H$_2$PO$_4$⁻-promoted Si–O bond hydrolysis of the SiO$_2$ cluster model Si(OSiH$_3$)F$_2$-OSiH$_3$ in water, 3 added explicit waters, c(etchant) = 1 mol/L, along the associative path by r²SCAN-D4/SMD//B3LYP-D4 (remark: this method missed its lab check) => Gibbs energy barrier at 25 °C (largest rise from the reactants or any minimum reached first) 41.6 kJ/mol, log10 of the Eyring rate per bond in s⁻¹ (25 °C, 1 mol/L of etchant) 5.5
amorphous In-Ga-Zn oxide (In:Ga:Zn = 2:1:2), O atom (neighbours Zn at 1.96 Å (which has 4 O), In at 2.08 Å (5 O), In at 2.09 Å (6 O); 3.01 Å from the defect) at an O vacancy (charge 0; the missing O was bonded to 1 In and 2 Ga; nearest metals Ga at 1.6 Å, Ga at 1.6 Å, In at 2.7 Å, Ga at 3.2 Å and Zn at 3.3 Å), 1 eV broadening, energy scale calibrated to ZnO's measured peak by LAK with a full core hole on r²SCAN geometries (remark: such values missed their lab check; a learned potential made the glass) => onset of the O K-edge absorption (where the cross-section reaches 0.25 Mb) 531.16 eV, centroid of the O K-edge absorption (over 528 to 548 eV) 538.29 eV, peak energy of the O K-edge absorption (1st of 3 peaks) 532.3 eV, peak energy of the O K-edge absorption (2nd of 3 peaks) 533.6 eV, peak energy of the O K-edge absorption (3rd of 3 peaks) 537.9 eV
a-InGaZnO$_4$ at a low density of 4.75 g/cm³, O atom (neighbours Ga at 1.85 Å (which has 3 O), Ga at 1.87 Å (5 O), Zn at 1.90 Å (4 O); 2.91 Å from the defect) at interstitial H (charge -1; as H on metal; nearest metals Ga at 1.5 Å, In at 3.0 Å, Ga at 3.2 Å, Ga at 3.4 Å and Ga at 3.5 Å) by HSE06 ΔSCF on r²SCAN geometries (remark: not checked against measurements; a learned potential made the glass; usually not the lowest form at this charge; without the cell's charged background, about 0.2 eV higher per unit of positive charge) => core-level O 1s binding-energy shift (relative to its element's mean in the defect-free film) -0.44 eV
amorphous AlF3, reaction Al(acac)2* + F* → Al vacancy + AlF(acac)2(g) at a top Al atom (originally bonded to 5 F), 1.39 nm² cell by r²SCAN+rVV10 (remark: not checked against measurements; crowded by its periodic images; one site of one small amorphous model) => desorption energy of the etch product 4.33 eV
Hacac adsorbed on Al/Co-terminated CoAl(110), Hacac: acetylacetone (enol) by r²SCAN+rVV10//rev-vdW-DF2 (remark: the same calculation in rev-vdW-DF2 missed its lab check on binding energies; the slab's lower magnetic state isn't used) => harmonic free energy of adsorption at 10 Pa (200 °C) -0.36 eV, harmonic free energy of adsorption at 10 Pa (300 °C) -0.04 eV, harmonic free energy of adsorption at 10 Pa (400 °C) 0.27 eV
Mg/Ta co-substituted wurtzite AlN with cation-site fractions of 16.7% Mg and 8.33% Ta, (0001)-oriented film at -1% biaxial strain, single Al$_{36}$Mg$_8$Ta$_4$N$_{48}$ special quasirandom structure by LDA (remark: not checked against measurements) => static permittivity perpendicular to c (at fixed strain) 8.73, static permittivity along c (at fixed strain) 10.55
Si, substitutional Au dopant, charge 0, spin 1/2, about C1 symmetry, nucleus: Si with 3 Si at 2.30 to 2.36 Å and 1 Au at 2.38 Å, 3.95 Å from the atom with the most spin by PBEsol on HSE06 geometries (remark: not the lowest state that a search found; the ground state is unsure) => net spin on the atom (in its Voronoi cell) 0.030 electrons
Sn$_4$AuNi$_2$ (R-3m), r2SCAN-optimized geometry by r²SCAN + Boltzmann transport with a constant relaxation time (remark: this method missed its lab check on Hall coefficients for a constant mean free path; the mean Hall coefficient's sign depends on the scattering that is assumed; so anisotropic that a polycrystal's value can lie far from the mean) => ordinary weak-field Hall coefficient at 295 K (negative if electron-like) (field along a) 1.41 ×10⁻¹⁰ m³/C, ordinary weak-field Hall coefficient at 295 K (negative if electron-like) (field along c) 1.10 ×10⁻¹⁰ m³/C, ordinary weak-field Hall coefficient at 295 K (negative if electron-like) (averaged over directions) 1.30 ×10⁻¹⁰ m³/C
interstitial hydrogen close to the interface of m-HfO$_2$(001) with amorphous SiO$_2$, distance to interface 2 = 4.4 Å, in a-SiO$_2$, CN(O) = 1 at q = +1, CN(Si) = 1 at q = -1 by HSE06 (remark: one site in one model; shallow levels aren't counted; its depth differs with its charge) => stable charge with the Fermi level at the VBM of monoclinic HfO2 1 e, stable charge with the Fermi level at the CBM of monoclinic HfO2 -1 e
dissociation of adsorbed SiIOH into adsorbed OH and SiI on the Si-terminated (112) surface of tetragonal WSi$_2$ by rev-vdW-DF2 (remark: this method missed its lab check) => activation barrier from the adsorbed reactant 0.39 eV
amorphous In-Ga-Zn oxide (In:Ga:Zn = 1:1:2), In atom (bonded to 6 O; 3.44 Å from the defect) at interstitial H (charge +1; as a hydroxyl; nearest metals Zn at 2.3 Å, Zn at 2.5 Å, Ga at 2.5 Å, In at 2.9 Å and Ga at 3.0 Å) by LAK on r²SCAN geometries (remark: such values missed their lab check, which had only other elements; a learned potential made the glass) => quadrupole coupling C_Q of ¹¹⁵In -173 MHz
the aqueous cleavage of the Si-N bond of Si(NH2)(OH)2-NHSiH3 (a cluster model of silicon nitride) by HF, 3 further explicit waters, etchant at 1 mol/L, associative path by r²SCAN-D4/SMD//B3LYP-D4 (remark: this method missed its lab check; probably overstates the barrier, as another protonated group would leave first; ωB97M-V's Si-N barriers are far below those from measured etch rates) => Gibbs energy barrier at 25 °C (largest rise from the reactants or any minimum reached first) 45.2 kJ/mol, log10 of the Eyring rate per bond in s⁻¹ (25 °C, 1 mol/L of etchant) 4.9
isolated neutral Ar–Bi atom pair, head-on approach along the lowest potential curve found, at the stated c.m. energy by scalar-relativistic Hartree-Fock (remark: not checked against measurements; lacks spin-orbit coupling, which matters here) => distance of closest approach (at 1 eV) 2.820 Å, distance of closest approach (at 3 eV) 2.394 Å, distance of closest approach (at 10 eV) 1.874 Å, distance of closest approach (at 30 eV) 1.532 Å, distance of closest approach (at 100 eV) 1.186 Å
Mo(110) slab with a p(2×1) array of O adatoms in threefold-coordinated hollows (½ monolayer), surface Mo atom (bonded to 2 O and 10 Mo, and to Ru of the adsorbate; 1.2 Å below the adsorbate-free surface's top heavy atom) beside reacted (benzene)(1,3-cyclohexadiene)ruthenium (split into C6H8Ru (on Mo and O) and C6H6 (with no bond to the surface)), surface concentration Γ = 0.89 nm⁻² by RPBE ΔSCF on r²SCAN+rVV10 geometries (remark: its lab check passed, but had no case like this; other products may be lower) => core-level Mo 3d5/2 binding energy (from the Fermi level, calibrated to one measured line) 228.19 eV, core-level Mo 3d5/2 binding-energy shift (relative to the substrate's own line) 0.29 eV
gaseous TeOF3, name: trifluorooxotellurium by CCSD(T)//ωB97X-D3(BJ) (remark: not checked against measurements) => vertical ionization energy 12.63 eV, vertical electron affinity 3.81 eV, anion vertical detachment energy 5.59 eV
aqueous half-reaction [Sn(H2PO4)(OH)3(H2O)2] + 2 e⁻ ⇌ [Sn(HPO4)(OH)2]²⁻ + 3 H2O, ligand, in any protonation state: phosphate by ωB97M-V/SMD//B3LYP-D4 with no outer waters and a literature proton hydration energy (remark: this method missed its lab check; the method's mean absolute error on like measurements is 0.49 V) => standard reduction potential vs SHE 0.04 V